First-principles data

Compound  Space group  Case  Theory  Remark  Result  measured
CaPtSi₃  #107  -  r2SCAN  -  density of states within about 0.4 eV of the Fermi level 0.266 states/eV per atom  -
W3MoSe4Te4  Pmm2  Bi substituting for Te (next to 1 Mo and 2 W), 25% Bi  PBE+D3(BJ)  doubtful  net spin moment of the cell 0.084 μB; largest spin moment on one atom 0.033 μB  -
Ti₃CrN₄  #123  point defect C_N (next to 1 Cr and 5 Ti), on 1 of 16 sublattice sites  r2SCAN  -  lattice constant a 2.994 Å; lattice constant c 8.424 Å; mean distance from the doped site to its 6 nearest neighbours 2.094 Å; change in volume per atom 0.338 %  -
MgZr  #166  (112̄0) facet, 7.6 Å thick  LDA  -  density of states within about 0.2 eV of the Fermi level 1.139 states/eV per atom  -
Nb₂VCN₂  #139  (001) facet, 13.4 Å thick  PW91  -  density of states within about 0.2 eV of the Fermi level 0.561 states/eV per atom  -
CsSc₃Au₂Te₆  #12  (110) facet, 8.0 Å thick  LDA  -  surface energy 0.47 J/m2  -
IrPt2Pd2Ni3Si4  Pm  -  r2SCAN  -  density of states within about 0.4 eV of the Fermi level 0.276 states/eV per atom  -
ordered KCl₀.₅Br₀.₅  #166  -  GLLB-SC  -  calculated smallest direct gap 9.011 eV  -
Ga2TeSe  P-3m1  sheet, 2 layers  r²SCAN+D3(BJ)  -  ionization potential 5.61 eV  -
Ga₃N₂P  #156  point defect Ge_Ga (site 3 of 6), on 1 of 18 sublattice sites  LAK  -  density of states within about 0.4 eV of the Fermi level 0.100 states/eV per atom  -
willemite-II silicon nitride  -  neutral point defect V_Si, calculated in a cell of 28 atoms  rSCAN  -  net spin moment of the cell 4 μB; largest spin moment on one atom 0.266 μB  -
β-cristobalite silica  #122  (110) facet, 5.3 Å thick  r²SCAN+D4  -  electron affinity 2.89 eV  SiO2 (amorphous): electron affinity 0.9 eV (300 K, approximate)